DFT results

PBEsol on HSE06 geometries predicts that a vacancy–Be defect pair (v(Ga)–Be(Ga)) in wurtzite gallium(III) nitride (P63mc) (charge -1, spin 3/2, about C1 symmetry, nucleus: Ga with 4 N at 1.93 to 1.96 Å, 1.93 Å from the atom with the most spin) (remark: the isotropic part lacks core polarization) has a ⁶⁹Ga isotropic hyperfine coupling of -36.2 MHz and a Ga-69 dipolar hyperfine constant A_dip (A∥ = A_iso + 2A_dip) of 0.60 MHz.